compound, space group, case, theory, remark, result
alpha-quartz SiO2, "P3221, #154", "S-Zr pair (S_O–Zr_Si), net spin moment: 0 μB for charge 0, 1 μB for charge -1", DD-r2SCAN, "such barriers missed their lab check, and real ones can be far lower", "classical barrier to electron trapping by the defect in charge state 0, from configuration-coordinate curves 0.15 eV; non-radiative electron-capture barrier by Marcus theory, starting from charge state 0 0.07 eV"
monoclinic ZrO2, -, "Pt atom occupying a Zr lattice site (Pt_Zr), total magnetic moment 1 μB for q = -3 and 0 μB for q = -4, metastable configuration at q = -3", HISS, "it has rearranged away from the named sites; one charge is never the lowest (negative U); such barriers missed their lab check, and real ones can be far lower", "classical barrier to electron trapping by the defect in charge state -3, from configuration-coordinate curves 0.01 eV; non-radiative electron-capture barrier by Marcus theory, starting from charge state -3 0.02 eV"
wurtzite AlN, -, "Ca-vacancy pair (Ca_Al–Va_N), net spin moment: 0 μB for charge 0, 1 μB for charge -1", HSE06, "from an extrapolated curve; such barriers missed their lab check, and real ones can be far lower", "classical barrier to electron trapping by the defect in charge state 0, from configuration-coordinate curves 0.01 eV"
zircon-type HfSiO4, -, "Sn atom occupying a Hf lattice site (Sn_Hf), net spin moment: 1 μB for charge -1, 0 μB for charge -2", r2SCAN, "one charge is never the lowest (negative U); such barriers missed their lab check, and real ones can be far lower", "classical barrier to electron trapping by the defect in charge state -1, from configuration-coordinate curves 0.04 eV; non-radiative electron-capture barrier by Marcus theory, starting from charge state -1 0.04 eV; classical barrier for hole capture at charge state -2 (configuration-coordinate diagram) 2.50 eV; Marcus hole-capture barrier, q = -2 2.01 eV"
periclase (MgO), -, "Ge atom occupying a Mg lattice site (Ge_Mg), net spin moment: 0 μB for charge +2, 1 μB for charge +1", DD-r2SCAN, "one charge is never the lowest (negative U); from an extrapolated curve; such barriers missed their lab check, and real ones can be far lower", "classical barrier to electron trapping by the defect in charge state +2, from configuration-coordinate curves 0.05 eV; non-radiative electron-capture barrier by Marcus theory, starting from charge state +2 0.02 eV; Marcus hole-capture barrier, q = +1 1.37 eV"
monoclinic HfO2, -, "Ba-Ta pair (Ba_Hf–Ta_Hf), net spin moment: 0 μB for charge -1, 1 μB for charge -2", r2SCAN, "such barriers missed their lab check, and real ones can be far lower", "classical barrier to electron trapping by the defect in charge state -1, from configuration-coordinate curves 0.06 eV"
4H-SiC, -, "Mg-vacancy pair (Mg_Si–Va_Si), both on k sites of Si, spin moment 0 μB in charge state 0 and 1 μB in charge state -1, metastable in charge state 0", DD-r2SCAN, "the same atoms are lower as another defect; may be a broken-symmetry spin state; from an extrapolated curve; such barriers missed their lab check, and real ones can be far lower", classical barrier for hole capture at charge state -1 (configuration-coordinate diagram) 0.24 eV
bixbyite In2O3, "Ia-3, #206", "Ag atom occupying an In lattice site (Ag_In), In site with 6 O ligands, mean bond length 2.18 Å, net spin moment 0 μB when the charge is +2 and 1 μB when it is +1", HSE06, "a lower electronic state was found; from an extrapolated curve; such barriers missed their lab check, and real ones can be far lower", "classical barrier to electron trapping by the defect in charge state +2, from configuration-coordinate curves 0.46 eV"
ordered Hf0.5Zr0.5O2, "Pc, #7", "vacant Hf site (Va_Hf), net spin moment: 0 μB for charge 0, 1 μB for charge -1", HISS, "the same atoms are lower as another defect; a lower electronic state was found; the carrier changes its orbital on the way; one vibration describes it poorly; the host also self-traps holes; such barriers missed their lab check, and real ones can be far lower", "classical barrier for hole capture at charge state -1 (configuration-coordinate diagram) 0.41 eV; Marcus hole-capture barrier, q = -1 0.18 eV"
beta-Ga2O3, "C2/m, #12", "Zr-vacancy pair (Zr_Ga–Va_Ga), first Ga site 4-coordinate by O, mean 1.84 Å, second Ga site 4-coordinate by O, mean 1.84 Å, spin-only moments 2 μB (charge +2) and 1 μB (charge +1)", DD-r2SCAN, "the same atoms are lower as another defect; one charge is never the lowest (negative U); the pair isn't bound at some charges; the carrier changes its orbital on the way; one vibration describes it poorly; the host also self-traps holes; from an extrapolated curve; such barriers missed their lab check, and real ones can be far lower", classical barrier for hole capture at charge state +1 (configuration-coordinate diagram) 0.00 eV
beta-Si3N4, P63/m, "Mg on Si's site next to Si on N's site, on the N site with 3 Si neighbours at a mean 1.74 Å, net spin 1 μB at charge -2 and 0 μB at charge -3", HSE06, "the pair isn't bound at some charges; such barriers missed their lab check, and real ones can be far lower", "classical barrier to electron trapping by the defect in charge state -2, from configuration-coordinate curves 0.05 eV; non-radiative electron-capture barrier by Marcus theory, starting from charge state -2 0.03 eV; Marcus hole-capture barrier, q = -3 2.20 eV"
zinc-blende GaAs, -, "Ta atom occupying a Ga lattice site (Ta_Ga), net spin moment: 1 μB for charge +1, 2 μB for charge 0", DD-r2SCAN, "such barriers missed their lab check, and real ones can be far lower", "classical barrier to electron trapping by the defect in charge state +1, from configuration-coordinate curves 1.50 eV; non-radiative electron-capture barrier by Marcus theory, starting from charge state +1 1.48 eV; Marcus hole-capture barrier, q = 0 0.47 eV"